First-principles data

compound, space group, system, functional, remark, phonon frequency at the scattering resonance [THz]
3C-silicon carbide, #216, "P on the C site, charge state +1", HSE06 (partly with r2SCAN force constants) + T-matrix, not checked against measurements; the defect's scattering is probably a little low; a weak resonance can come from the cell's size, 7.3
C, Fd-3m, "interstitial Fe, charge -2", HSE06 (partly with r2SCAN force constants) + T-matrix, "not checked against measurements; from a small supercell, whose images affect the defect strongly", 8.1